We ran r2SCAN+rVV10 on polar orthorhombic (Pca21) Hf0.5Zr0.5O2 with Ge on 6.25% of the cation sites (film orientation (001), biaxial strain -3%, one Hf15Zr15Ge2O64 SQS, switching path: uniform, polar ↔ spacer layer swap) (remark: this method missed its lab check; real films switch at far lower fields) and found that its intrinsic coercive field from max. dE/dP along the path, forward switching is 14.3 MV/cm and its backward-switching intrinsic Ec, from the steepest gradient of the energy–polarization path is 13.6 MV/cm. We ran HSE06-D3(BJ)//r2SCAN+rVV10 on the reaction PH3(g) → PH2* + H* (dissociative adsorption; PH2 goes to the Ga atom and H to the P atom) at two bonded surface atoms (bare Ga and bare P) on bare GaP(110) (1.25 nm² surface cell) (remark: r2SCAN+rVV10 missed its lab check on barriers) and found that its reaction barrier with respect to the adsorbed initial state is 1.31 eV, its E(TS) − E(separated reactants) is 0.31 eV and its reverse activation barrier Ea,r is 1.31 eV. When the etch step *NbBr2 + *Br → NbBr3(g) (the Nb is an adatom, and takes Br from the terrace) on Nb(110) with 3.3×10¹⁴ cm⁻² Br adsorbed on the terrace (surface unit cell of 1.23 nm²) is calculated with r2SCAN+rVV10, the net Bader charge on the reacting Br atom at the saddle point is -0.66 e. When polar orthorhombic (Pca21) HfO2 with Te on 3.12% of the cation sites (stress-free, single Hf31TeO64 special quasirandom structure, lowest-barrier path found without constraints for polarization reversal in 32 formula units) is calculated with DFT-PBEsol (remark: not checked against measurements), the ferroelectric switching energy barrier is 62.5 meV per formula unit. We ran transition-state theory on optB88-vdW//r2SCAN+rVV10 (no better than guessing on published processes) on the initial uptake of (2,4-dimethylpentadienyl)(ethylcyclopentadienyl)ruthenium after the inhibitor bis(dimethylamino)dimethylsilane (100 Pa; a full layer wherever it stays) on Ru(0001) (clean) vs. a-SiO2 (4.1 OH nm⁻²) (precursor supplied at 10 Pa) (remark: r2SCAN+rVV10 missed its lab check on sticking probabilities; first steps on ideal surfaces, not a film's selectivity; one patch of a glass that a learned potential made; the slab has a lower form; this approach missed its lab check on selectivity; uptake on Ru(0001) may be too high; uptake on SiO2 is rough) and found that its orders of magnitude by which uptake on Ru(0001) is faster than on SiO2 at 150 °C is 10.3, its orders of magnitude by which uptake on Ru(0001) is faster than on SiO2 at 250 °C is 7.2 and its orders of magnitude by which uptake on Ru(0001) is faster than on SiO2 at 350 °C is 5.1. When the gas-phase reaction SeHMe → SeH + Me is calculated with a collision-limit estimate on CCSD(T)//PBE0-D3(BJ) (remark: not checked against measurements), the log10 of the upper limit to the high-pressure-limit rate constant (s⁻¹) at 200 °C is -12.0, the log10 of the upper limit to the high-pressure-limit rate constant (s⁻¹) at 300 °C is -6.9 and the log10 of the upper limit to the high-pressure-limit rate constant (s⁻¹) at 400 °C is -3.4. We ran harmonic transition-state theory on RPBE//rev-vdW-DF2 on the reaction C2H5* → CH3CH* + H* on Cu(111) and found that its decadic logarithm of the forward rate coefficient in s⁻¹ at 200 °C is 1.0, its decadic logarithm of the forward rate coefficient in s⁻¹ at 300 °C is 3.0, its decadic logarithm of the forward rate coefficient in s⁻¹ at 400 °C is 4.5 and its base-10 logarithm of the per-site reverse rate constant in s⁻¹ at 300 °C and unit coverages is 8.7. We ran r2SCAN+rVV10//rev-vdW-DF2 on SiCl3CH3* -> SiCl2CH3* + Cl* on IrSi(011) with Si termination, in the b < a < c setting (remark: not checked against measurements) and found that its reaction energy for separately adsorbed reactants and products is -1.83 eV. We ran r2SCAN+rVV10 on the reaction Si-O + HF → Si-F + H-O of one molecule with one Si-O bond in Si32P4O74 supercell representing PSG with Si/P = 8 (in the final state of the reaction at Si in 4-fold O coordination, cleaving a typical 1.61 Å bond to O that linked 2 Si at an angle of 162°) (remark: the glass is a bond-switching model) and found that its internuclear distance r between the attacked silicon and the leaving oxygen is 3.14 Å, its separation between the Si under attack and the incoming molecule's F is 1.58 Å, its separation of the migrating hydrogen from the molecule-derived fluorine is 3.18 Å and its distance between the leaving O and the transferred H is 0.98 Å. We ran DFT-r2SCAN on 1/2[1-10](111) slip in scandium trialuminide (Al3Sc) (space group Pm-3m) (interplanar spacing 2.36 Å at the slip plane) and found that its magnitude of the slip displacement vector is 2.890 Å. When the gas-phase reaction Se(NHtBu)2 → Se(NHtBu) + NHtBu is calculated with a collision-limit estimate on ωB97M-V//PBE0-D3(BJ) (remark: not checked against measurements), the log10 of the upper limit to the high-pressure-limit rate constant (s⁻¹) at 200 °C is -1.6, the log10 of the upper limit to the high-pressure-limit rate constant (s⁻¹) at 300 °C is 2.3 and the log10 of the upper limit to the high-pressure-limit rate constant (s⁻¹) at 400 °C is 5.1. When a Zn atom (bonded to 4 O at 1.92 to 1.98 Å) in a-InZnO (In:Zn = 1:5) (pristine structure from quench run 1) is calculated with HSE06 on r2SCAN geometries (remark: such values missed their lab check; a learned potential made the glass), the nuclear quadrupole coupling constant C_Q of ⁶⁷Zn is 17.2 MHz. When the Σ37 (743)[-111] symmetric tilt grain boundary in CsCl-type RuAl is calculated with RPBE (remark: not checked against measurements; may depend on the cell's size), the specific grain boundary energy is 1.202 J m-2. We ran PBEsol ΔSCF on r2SCAN+rVV10 geometries on an I atom (bonded to C, and to Ru of the surface) of intact adsorbed EtI on O-precovered Ru(0001) (0.25 ML, hcp sites, 2×2) (at a coverage of 0.99/nm²) (remark: not checked against measurements) and found that its core-level I 3d5/2 binding-energy shift (relative to I bonded to C in gaseous EtI, after adding the adsorbate-free surface's work function) is -0.85 eV. We ran ωB97M-V/C-PCM//B3LYP-D4 on neutral aqueous hydrolysis of In(OH)2(H2O)–NH2 (a cluster mimicking InN) at the In–N bond (hydrolysis in pure water, 3 additional explicit water molecules) (remark: this method missed its lab check; the change with temperature is unreliable; the metal has fewer neighbors than in many solids, so may react far more easily than its film; the metal may hold too few waters; ωB97M-V's barriers on metals are below measured ones) and found that its log10 k (Eyring, per bond, k in s⁻¹, 80 °C, pure water) is 6.5 and its log10 k (Eyring, per bond, k in s⁻¹, 160 °C, pure water) is 6.8. We ran HSE06 on r2SCAN geometries on an In atom (neighbours O at 2.06, 2.08 and 2.14 Å; H at 1.71 Å; nearest metal Zn at 3.16 Å; 1.71 Å from the defect) at interstitial H (charge -1; as H on metal; nearest metals In at 1.7 Å, Zn at 2.8 Å, Ga at 3.6 Å and Ga at 3.8 Å) in amorphous InGaZnO4 of low density (4.75 g/cm³) (remark: such values missed their lab check, which had only other elements; a learned potential made the glass; usually not the lowest form at this charge) and found that its QCC C_Q for In-115 is -455 MHz and its EFG asymmetry parameter η is 0.40. When C6H9NO6(aq) ⇌ H⁺(aq) + C6H8NO6⁻(aq) (ligand, in any protonation state: nitrilotriacetate) is calculated with PBE0-D3(BJ)/SMD//B3LYP-D4 with 12 explicit outer waters (remark: the method's mean absolute error on like measurements is 1.6 log units; a structure keeps a stray imaginary mode), the dissociation constant (pKa, 25 °C) is 0.8. We ran DFT-r2SCAN on Sn-substituted ZnO (P63mc, Zn-site dopant fraction 6.25%, dopant concentration 2.6×10²¹ cm⁻³) (periodic dopants in charge state q = 0, undoped lattice parameters from r2SCAN, w/o SOC) (remark: not checked against measurements; one dopant per cell can't show mixed charge states) and found that its ratio of free-carrier concentration in the host bands to dopant concentration is 0.00. We ran PBEsol + defect scattering theory on substitutional scandium in wolfram (W) (space group Im-3m) (remark: spin-orbit coupling would change it) and found that its Δρ0/c in the dilute limit is 2.87 μΩ cm per at.%. When an isolated pair of neutral Ti and Nb atoms (lowest electronic state found, the interaction energy over the bare nuclei's repulsion) is calculated with scalar-relativistic r2SCAN (remark: not checked against measurements), the interatomic screening function at 0.25 Å separation is 0.181, the interatomic screening function at 0.3 Å separation is 0.144, the interatomic screening function at 0.35 Å separation is 0.114, the interatomic screening function at 0.4 Å separation is 0.0900, the interatomic screening function at 0.45 Å separation is 0.0726 and the interatomic screening function at 0.5 Å separation is 0.0594. When a manganese-on-silicon substitution in 4H-carborundum (space group P63mc) (4H polytype, charge -2, spin 5/2, on the hexagonal site of Si, about C3v symmetry, nucleus: C with 3 Si at 1.81 to 1.82 Å and 1 Mn at 2.07 Å, 2.07 Å from the atom with the most spin, mean of 3 alike) is calculated with DFT-HSE06, the ¹³C hyperfine A-tensor eigenvalue closest to zero is -3.82 MHz, the A(¹³C) principal value (second largest in magnitude) is -7.15 MHz, the largest-magnitude principal component of the carbon-13 HFC tensor is -7.17 MHz and the core-polarization contribution to the ¹³C isotropic hyperfine coupling constant is -0.01 MHz. When Mo(CO)6 adsorbed on amorphous Si3N4 with 4.3 F and 4.3 NH per nm² (1.16 nm² cell) is calculated with ωB97M-V//r2SCAN+rVV10 (remark: not checked against measurements; one patch of a glass that a learned potential made; the slab has a lower form), the energy change on adsorption of the intact molecule (negative if bound) is -0.65 eV. We ran RPBE on r2SCAN+rVV10 geometries on one Cu atom on free-standing pristine monolayer 1H-WSe2, at 6% biaxial tension (remark: not checked against measurements) and found that its permeation barrier across the sheet, referenced to the landing site is 0.92 eV. When CO2 adsorbed on the clean m-HfO2(-111) surface (intact molecule, surface coverage 0.76 nm^-2) is calculated with r2SCAN+rVV10 in VASP, the binding energy to the surface (negative if bound) is -1.49 eV.